First-principles data

compound & space group & system & method & theoretical energy band gap [eV] \\
\hline
tetragonal KAuSe$_2$ & P4/mbm & - & DD-PBE0 & 1.70 \\
HfTiTe3Se & P1 & - & LDA & 0.00 \\
rhombohedral Li$_2$HCl & R$\bar{3}$m & (11$\bar{2}$0) slab, 5.0 Å film & HSE06@PBE & 4.37 \\
orthorhombic ZnGaAlO$_4$ & Imma & - & GW (G₀W₀@HSE06) & 6.04 \\
triclinic SbAlTe$_3$ & P$\bar{1}$ & (100) slab, 8.1 Å film & HSE06 & 1.78 \\
orthorhombic CaPd$_2$Sn & Pmmn & - & PBEsol & 0.00 \\
tetragonal VPd & P4/nmm & (100) slab, 18.3 Å film & HSE06 & 0.00 \\
tetragonal Mn$_2$Hg$_5$ & P4/mbm & (100) slab, 14.6 Å film & HSEsol & 0.00 \\